DFT results

Crystal, System, Functional, Remark, "Summed infrared intensity of their stretches (after the step, field normal to the surface) [km/mol]"
"SiO2(101) (α-cristobalite, 4.9 single silanols/nm²)", "those unreacted O-H bonds that were held in place (4 per cell) around the step O-HfCl3* + tBuOH → O-HfCl2(OtBu)* + HCl (earlier: HfCl4 binds at O-H and loses Cl as HCl), 1.6 nm² supercell", finite-field PBEsol, not checked against measurements; the product may have lower forms; each bond is taken as a local mode, 151